Calculations on Ta_Al in α-Al2O3 (R-3c) (charge -3, spin 1/2, about C1 symmetry, nucleus: Al with 6 O at 1.86 to 2.07 Å, 3.59 Å from the atom with the most spin) with r2SCAN on HSE06 geometries (remark: this charge is never the stable one; the isotropic part lacks core polarization) yield an isotropic ²⁷Al hyperfine coupling a of 11.9 MHz and an axial ²⁷Al hyperfine coupling b (A∥ = a + 2b) of 0.86 MHz.
Calculations on the Mg_Al–Sc_Al pair in wurtzite AlN (charge 0, spin 1/2, about Cs symmetry, nucleus: Al with 4 N at 1.87 to 1.91 Å, 1.91 Å from the atom with the most spin, mean of 2 alike) with HSE06 (remark: the isotropic part lacks core polarization) yield an isotropic ²⁷Al hyperfine coupling a of -25.6 MHz and an axial ²⁷Al hyperfine coupling b (A∥ = a + 2b) of 1.16 MHz.